Computed values

PET-MAD-S 1.6 (machine-learned potential) predicts that Cd3SeTe2 [P3m1, #156] (under an applied pressure of 6 GPa) has a lowest optical phonon at the zone centre (negative if imaginary) of 16.52 cm⁻¹.
PET-MAD-S 1.6 (machine-learned potential) predicts that ordered Hf0.5Zr0.25Ti0.25Si [Pm, #6] has a lowest optical phonon at the zone centre (negative if imaginary) of 109.7 cm⁻¹.
LDA gives ordered Ga0.5Al0.5Sb [P3m1, #156] a lowest optical phonon at the zone centre (negative if imaginary) of 42.37 cm⁻¹.
r²SCAN+rVV10 predicts that ordered Sn0.5Si0.5S2 [P-4m2, #115] has a lowest optical phonon at the zone centre (negative if imaginary) of 42.20 cm⁻¹.
LDA gives strontium hafnium tin oxide (Sr2HfSnO6) [I4/m, #87] (under uniaxial strain of +2% in the [110] direction, other dimensions fixed) a lowest optical phonon at the zone centre (negative if imaginary) of -90.95 cm⁻¹.
SevenNet-0 (machine-learned potential) gives Ta2Nb2TiMoN6 [P-6, #174] a lowest optical phonon at the zone centre (negative if imaginary) of 72.40 cm⁻¹.
PBE gives rock-salt lanthanum monoarsenide [Fm-3m, #225] (+3% biaxial strain parallel to (001)) a lowest optical phonon at the zone centre (negative if imaginary) of 88.19 cm⁻¹.
PET-MAD-S 1.6 (machine-learned potential) gives ordered Zr0.25Ti1.75N [Amm2, #38] ([001] axis strained uniaxially by -2%) a lowest optical phonon at the zone centre (negative if imaginary) of 127.0 cm⁻¹.
PET-OMat-S (machine-learned potential) predicts that a two-dimensional (2D) nanosheet of scandium telluride (ScTe3) has a lowest optical phonon at the zone centre (negative if imaginary) of 20.91 cm⁻¹.
rigid-ion Morse (force field) gives ordered Zr0.5Ti0.5SnO4 [I-4, #82] a lowest optical phonon at the zone centre (negative if imaginary) of -68.38 cm⁻¹.
PET-OMat-S (machine-learned potential) gives gold cobalt gallium sulfide (AuCo4GaS8) [F-43m, #216] a lowest optical phonon at the zone centre (negative if imaginary) of 79.53 cm⁻¹.
SevenNet-0 (machine-learned potential) gives NaH6SeO6F [R3, #146] a lowest optical phonon at the zone centre (negative if imaginary) of 127.3 cm⁻¹.
MACE-MPA-0 (machine-learned potential) gives Fe7Al2Ga2 intermetallic [P-6m2, #187] a lowest optical phonon at the zone centre (negative if imaginary) of -87.81 cm⁻¹.
MACE-MPA-0 (machine-learned potential) gives LaNaOS [P4/nmm, #129] a lowest optical phonon at the zone centre (negative if imaginary) of 57.54 cm⁻¹.
PET-MAD-S 1.6+D3(BJ) (machine-learned potential) gives TaSbO5 [I4mm, #107] a lowest optical phonon at the zone centre (negative if imaginary) of -159.9 cm⁻¹.
r²SCAN predicts that ScInAl2N4 [P4/mmm] has a lowest optical phonon at the zone centre (negative if imaginary) of -47.77 cm⁻¹, a mean electronic relative permittivity of 6.812 and a long-wavelength refractive index (mean over directions) of 2.610.